DFT results

Σ17(223) grain boundary in Cu with S in hole 1 and its tight atom taken out by PET-MAD (a learned potential) => GB segregation energy E_seg per defect -0.323 eV, grain-boundary free volume 0.855 Å